With MACE-MPA-0 (machine-learned potential), we obtain for Sr2TiSnO6 (space group I4/m) (remark: doubtful: the cell and its end members may not have kept one structure) an energy relative to the composition-weighted average of SrTiO3 and SrSnO3 in their I4/mcm forms of 1.340 meV atom⁻¹.